Computed values

crystal, space group, functional, result, lab value
TcSr₃N₃, P6₃/m, DFT (PBEsol), ρ_calc 4.91 g/cc; DOS at the Fermi level 0.65 per eV per atom, -
GaAuCs, Cmce, r2SCAN meta-GGA, mean atomic volume 38 Å^3/atom, -
TaI3Br2, Pmmn, HSE06 hybrid DFT, calculated smallest direct gap 2.86 eV, -
K2S2O6, P-3m1, DFT (PBE), net magnetization 0.0 Bohr magnetons per atom, -
Co₂O₂(SO₄)·3H₂O, C2/c, r²SCAN+rVV10, calculated smallest direct gap 1.84 eV, -
Be(BF₄)₂ (beryllium tetrafluoroborate), I-42d, HSE06 hybrid DFT, calculated energy gap 10.7 eV, -
PtNa₂, P6/mmm, DFT (PBE), ΔHf -0.1 eV per atom, -
LiBiO3, Pccn, r²SCANh, calculated energy gap 1.5 eV, optical gap = 1.63 eV (diffuse reflectance)
M-type lutetium orthotantalate, -, DD-r²SCANH with spin-orbit coupling, excess of the smallest direct bandgap over the fundamental bandgap at the DD-r2SCANH level 0.15 eV, -
SrLiN, P4₂/mmc, r²SCANh, mean atomic volume 18 Å^3/atom, -
Ti₃Tl₄F₁₃, C2, r²SCAN+U, net magnetization 0.1 Bohr magnetons per atom, -
Li4Zn2Fe3S7, C2, r2SCAN meta-GGA, maximum local moment m_max 3.22 μB; volume magnetization μ0M 0.00 T; energetic preference for ferromagnetism over the lowest-lying alternative ordering -96.8 meV per magnetic atom, -